{"formula": "a-InGaZnO4 with 6.9 surface OH sites per nm²", "case": "band of the symmetric C-H stretch of CH3 bonded to Al (2 modes per cell) at the reacting site after the step O-H* + AlMe3 → O-AlMe2* + CH4, 1.2 nm² cell", "xc": "r2SCAN+rVV10", "remark": "one small patch, and a learned potential made the glass; the product may have lower forms", "d_avg of the bonds involved in the stretching mode [Å]": 1.098, "interatomic force constant along the bond axis, from the Cartesian Hessian [eV/Å²]": 29.2}
{"formula": "isolated slab with 6 metal-atom layers built from bulk P42/nmc ZrO2 in the (101) orientation", "case": "indexed on a 3.6 × 3.6 × 5.2 Å cell, with 2 H2O taken up on each face, doped with 1 La for Zr and 1 interstitial H per 45 Å² cell, dopants in the outermost cation layer", "xc": "LDA on r2SCAN+rVV10 geometries", "remark": "the same calculation in r2SCAN+rVV10 missed its lab check; includes a lasting rearrangement of the host", "relative energy of La at this site vs. the film center (negative if more stable here) [eV per La]": -2.220}
{"formula": "fluorinated α-Al2O3(0001), with 10.2 F per nm²", "case": "ligand transfer F* + Al(C2H5)3 → C2H5* + AlF(C2H5)2, which hands C2H5 to a top Al atom (originally bonded to 2 O and 2 F), 1.37 nm² cell", "xc": "ωB97M-V//r2SCAN+rVV10", "remark": "not checked against measurements; the starting site has a lower form", "reactant adsorption energy before reaction (negative means binding) [eV]": -1.52, "reaction energy from the separated reactants to the separated products [eV]": -0.55, "reaction energy from the separated reactants to the adsorbed products, before desorption [eV]": -1.78, "ΔE_des of the gaseous product [eV]": 1.23}
{"formula": "the aqueous cleavage of the W-O bond of WO2(OH)-OWO2OH (a cluster model of WO3) by H2PO4⁻", "case": "3 further explicit waters, etchant at 1 mol/L, a path on which the metal first binds the new group", "xc": "r2SCAN-D4/SMD//B3LYP-D4", "remark": "this method missed its lab check; the metal has fewer neighbors than in many solids, so may react far more easily than its film; the metal may hold too few waters; ωB97M-V's barriers on metals are below measured ones; forms with a further bridge, which can be much lower, were left out", "log₁₀(k_TST/s⁻¹) per bond (25 °C, [etchant] = 1 M)": 4.9}
{"formula": "amorphous Ta2O5 with an areal OH density of 4.7 groups/nm²", "case": "reaction O-Ti(OiPr)3* + H2O → O-Ti(OH)(OiPr)2* + iPrOH (co-reactant's ligand exchange; following O-H* + Ti(OiPr)4 → O-Ti(OiPr)3* + iPrOH; the grafted Ti is bonded to two O and one OH of the surface), 1.27 nm² cell", "xc": "transition-state theory on ωB97M-V//r2SCAN+rVV10", "remark": "r2SCAN+rVV10 missed its lab check on barriers; one patch of a glass that a learned potential made; the barrier may be largely the molecule's release from another site; the products lie above the transition state", "log₁₀ of the first-order rate constant for reaction from the adsorbed state, in s⁻¹, at 300 °C": 4.2, "log₁₀ of the first-order rate constant for reaction from the adsorbed state, in s⁻¹, at 400 °C": 5.4}
{"formula": "the reaction Si3H8* → SiH3SiHSiH3* + H* on Si-terminated NiSi2(111) precovered with 5.2 CH2CHCH2 per nm²", "case": "1.15 nm² cell", "xc": "harmonic transition-state theory on RPBE//rev-vdW-DF2", "remark": "the layer has a lower arrangement that the search missed; the surface itself rearranges; the layer rearranges into a lower form than its reference; the search may have missed a lower arrangement of the layer; the barrier may be too low, as DFT didn't follow the whole path", "base-10 logarithm of the reaction probability per incident gas molecule at 300 °C, if not blocked by the layer": -24.4}
{"formula": "PbTiO3(001) thin-film capacitor (polar tetragonal P4mm phase) with Ni-terminated NiAl(001) electrodes at zero bias (short circuit)", "case": "16 cation planes thick, ending in TiO2 below and PbO above, CsCl-type NiAl strained to fit the film, abrupt single-domain model, polarized toward the top interface", "xc": "r2SCAN+rVV10", "remark": "not checked against measurements", "E_⊥ in the film (normal to the film plane, negative if opposing P) [MV/cm]": -1.8}
{"formula": "Si2Cl6* splitting into 2 SiCl3* on Si-terminated TaSi2(10-12) precovered with 11.8 Si per nm²", "case": "1.53 nm² cell", "xc": "harmonic transition-state theory on optB88-vdW//rev-vdW-DF2", "remark": "the same calculation in rev-vdW-DF2 missed its lab check on clean surfaces' barriers; may be too fast, as any rise to the separated fragments isn't counted", "log10(k_f/s⁻¹) at 200 °C": -3.3, "log10(k_f/s⁻¹) at 300 °C": -0.5, "log10(k_f/s⁻¹) at 400 °C": 1.5, "reactive sticking coefficient at 300 °C (log10)": -10.3}
{"formula": "IrF6 adsorbed on NH-precovered Ir(211) with 7.3 NH per nm²", "case": "1.09 nm² cell", "xc": "RPBE//rev-vdW-DF2", "remark": "the same calculation in rev-vdW-DF2 missed its lab check on clean surfaces; includes a transfer of charge that depends on the cell, and is probably overstated", "adsorption energy, with more negative values meaning stronger binding [eV]": -2.12}
{"formula": "HfB2 (hafnium diboride)", "sg": "P6/mmm", "case": "Nb_Hf center", "xc": "RPBE on r2SCAN geometries", "remark": "not checked against measurements; may not be converged with the cell's size", "defect formation energy of dissolved Nb, chemical potentials fixed by bulk Nb and bulk Hf [eV]": 0.76}
{"formula": "bare, unpassivated (001) surface of the C54 polymorph of TiSi2", "case": "Cl atom (bonded to Ti of the surface; one of 2 alike) of reacted MoCl5 (split into Cl3Mo (on Si and Ti) and 2 × Cl (on Ti)), coverage 0.64 per nm²", "xc": "RPBE ΔSCF on r2SCAN+rVV10 geometries", "remark": "not checked against measurements; the thin slab distorts; the surface is metastable, as it has a lower form; may be in another magnetic state; other products may be lower", "Cl 2p3/2 BE shift (after adding the work function of the surface without adsorbates, reference: Cl attached to H in HCl vapor) [eV]": -5.91}
{"formula": "parallel bilayer of Sb2Te3 in AbCaB AbCaB stacking", "case": "sites lettered from the bottom, anions in capitals", "xc": "r2SCAN+rVV10", "van der Waals gap (distance between facing atomic planes) [Å]": 3.214, "interlayer shear mode frequency in the rigid-layer approximation [1/cm]": 9.6, "rigid-layer LBM frequency [1/cm]": 19.8}
{"formula": "O-exchanged, initially bare ZrN(100) (9.5 N nm⁻² replaced)", "case": "0.84 nm² cell", "xc": "rev-vdW-DF2//r2SCAN+rVV10", "work function [eV]": 3.92, "work function change relative to the unmodified surface [eV]": 1.19}
{"formula": "ordered AlSb0.125As0.875", "sg": "F-43m", "case": "W_i center, an ordered alloy", "xc": "r²SCAN", "tungsten Bader net charge at a total defect charge of +2 [e]": 0.00, "tungsten Bader net charge at a total defect charge of +1 [e]": -0.34, "tungsten Bader net charge at a total defect charge of 0 [e]": -0.66}
{"formula": "reaction SiCl4* → SiCl3* + Cl* on Si-terminated PtSi(011) (axes b < a < c) precovered with 5.7 Cl per nm²", "case": "1.58 nm² cell", "xc": "harmonic transition-state theory on r2SCAN+rVV10//rev-vdW-DF2", "remark": "the same calculation in rev-vdW-DF2 missed its lab check on clean surfaces' barriers; the surface itself rearranges; the barrier may be too high, as the path starts above the reactants' lowest state; the saddle has no imaginary mode on a rigid slab; the layer rearranges into a higher form than its reference, and a lower one may exist; may be too fast, as any rise to the separated fragments isn't counted", "log10(k_f/s⁻¹) at 200 °C": -12.2, "log10(k_f/s⁻¹) at 300 °C": -8.0, "log10(k_f/s⁻¹) at 400 °C": -5.0}
{"formula": "substitutional C on the Te sublattice next to an adjacent V_Te in the same Te sublayer of unsupported monolayer 2H-MoTe2", "xc": "rev-vdW-DF2", "stable defect charge q (E_F = midgap) [e]": 0.00}